DFT results

PBEsol predicts that Ba4As [Pm-3m, cubic] has a direction-averaged Drude plasma frequency of 2.172 eV, a direction-averaged ρλ of 28.66 10⁻¹⁶ Ω m², a Hill-averaged Poisson ratio of 0.272, a longitudinal wave speed c_L in a polycrystal of 2.744 km s⁻¹, a shear sound speed (polycrystalline) of 1.535 km s⁻¹ and a Debye temperature from elastic constants of 135.2 K.
PBEsol gives B1 TaC a room-temperature resistivity of 15 uOhm cm. Experimentally, it has a resistivity of 30 μΩ cm (fcc, pyrolytic deposit).
rVV10 gives Pt2Si2S3O3 [Cm, monoclinic] (remark: doubtful: the cell and its end members may not have kept one structure) an energy of mixing ΔE_mix (reference states: PtSiS3 and PtSiO3, both in space group C2/m) of 2.606 meV/atom.
PBEsol+DMFT predicts that YCo2Ag [P4/mmm, tetragonal] has a largest long-lived d-shell local moment in the paramagnetic state of 0.740 μB, a maximum equal-time d-shell moment of 1.509 μB and a mass enhancement factor of 2.339.
PBEsol predicts that IrRhPt10 [I4/mmm] (+3% biaxial strain in the (001) plane, other dimensions held) has an average DOS within approximately ±0.4 eV of the Fermi level of 1.573 states/eV per atom, an elastic strain energy of 48.45 meV/atom and an avg. in-plane stress (+ = tension) of 15.88 GPa.
r2SCAN predicts that Sr2SSe [P4/mmm] (-1.5% biaxial strain in the (110) plane) has a calculated band-gap energy of 2.7 eV.
LDA (VWN) gives B20 NiSi [P2_13, cubic] (-1% biaxial strain parallel to (001)) an average DOS within approximately ±0.2 eV of the Fermi level of 0.325 states/eV per atom.
HSEsol gives antiperovskite Gd3AlC (-1.2% biaxial strain parallel to (001)) an average DOS within approximately ±0.2 eV of the Fermi level of 0.329 states/eV per atom, a spin polarization ratio near the Fermi energy of -23.08 %, a highest spin moment of any atom of 7.027 μB, an elastic strain energy of 4.219 meV/atom and an avg. in-plane stress (+ = tension) of -2.412 GPa.